{"formula": "Ga1 Mn3", "sg": "P21/m", "xc": "PBE", "a-axis lattice constant [Å]": 5.034, "b-axis lattice constant [Å]": 4.219, "c [Å]": 5.315, "density ρ [g/cc]": 7.830, "average nearest-neighbour interatomic distance [Å]": 2.474, "conventional unit-cell parameter β [°]": 118.2, "observed": "Ga1 Mn3 (tetragonal, I4/mmm): density = 7184 kg/m³ (300 K, from X-ray cell)"}